Compound, Symmetry, Case, Functional, Remark, Result
PdSiS3, C2/m, -, r2SCAN+rVV10, -, lattice constant a 14.00 Å; lattice constant b 3.402 Å; lattice constant c 9.077 Å; density 3.707 g/cm³; mean distance to the nearest neighbour 2.178 Å; β of the conventional cell 107.0 °
niobium aluminum carbide (Nb4AlC2), Cmcm, -, DFT-r2SCAN, -, lattice constant a 3.288 Å; lattice constant b 10.59 Å; lattice constant c 11.29 Å
Ga8Te3S5, P1, -, rVV10, -, lattice constant a 3.864 Å; lattice constant b 6.673 Å; lattice constant c 16.59 Å
lanthanum rhodium platinum boride (LaRh2PtB), P2/m, "substitutional yttrium on the lanthanum site (Y_La), substituted fraction x = 1/6", DFT-r2SCAN, -, lattice constant a 4.245 Å; lattice constant b 4.303 Å; lattice constant c 4.301 Å; mean distance from the doped site to its 12 nearest neighbours 2.979 Å; change in volume per atom -0.996 %
Hf3BSe3, P21/m, -, DFT-r2SCAN, -, lattice constant a 7.494 Å; lattice constant b 3.610 Å; lattice constant c 10.41 Å; density 9.239 g/cm³; mean distance to the nearest neighbour 2.502 Å; β of the conventional cell 90.62 °
cubic Laves phase Co2Yb, -, "substitutional titanium on the ytterbium site (Ti_Yb), Ti doping level: 25%", DFT-PBEsol, doubtful, lattice constant a 6.778 Å; mean distance from the doped site to its 16 nearest neighbours 2.802 Å
CoCu3In6 intermetallic, P3m1, -, DFT-r2SCAN, -, lattice constant a 4.478 Å; lattice constant c 10.68 Å; density 8.401 g/cm³; mean distance to the nearest neighbour 2.642 Å; shortest distance between two atoms 2.570 Å
potassium barium cadmium telluride (K2BaCd2Te4), C2/m, -, DFT-PBEsol, -, lattice constant a 17.72 Å; lattice constant b 4.622 Å; lattice constant c 8.787 Å; density 4.719 g/cm³; mean distance to the nearest neighbour 3.042 Å; β of the conventional cell 111.6 °